Computed values

crystal	system	method	remark	result
Ti diffusion along the coincidence interface between Cu (111) and the (0001) face of β-Si3N4	9:1 coincidence cell, rotation angle 0°, Si3N4 strained by -0.3% and -0.3%	r2SCAN	this method missed its lab check; an idealized interface	energy barrier for migration along [-101] of the pair formed by Ti on a Cu site and a Cu vacancy 1.41 eV; energy barrier for migration along [1-21] of the pair formed by Ti on a Cu site and a Cu vacancy 1.41 eV
Ti diffusion along the coincidence interface of Cu(111) with two sheets of graphene	12 surface cells on 13 of graphene, rotated 16.1°, with graphene strained by -1.5% and -1.5%	r²SCAN+rVV10	the same calculation in r2SCAN missed its lab check; an idealized interface	energy barrier for migration along [-101] of the pair formed by Ti on a Cu site and a Cu vacancy 0.62 eV; energy barrier for migration along [1-21] of the pair formed by Ti on a Cu site and a Cu vacancy 0.62 eV; Ti interstitial(cy) migration barrier along [-101] 0.50 eV; Ti interstitial(cy) migration barrier along [1-21] 0.50 eV
Ti diffusion along the Cu(111)/Si-terminated 3C-SiC(111) coincidence interface	13:9 coincidence cell, rotation angle 13.9°, SiC strained by -1.4% and -1.4%	PBEsol	the same calculation in r2SCAN missed its lab check; an idealized interface	energy barrier for migration along [-101] of the pair formed by Ti on a Cu site and a Cu vacancy 1.36 eV; energy barrier for migration along [1-21] of the pair formed by Ti on a Cu site and a Cu vacancy 1.36 eV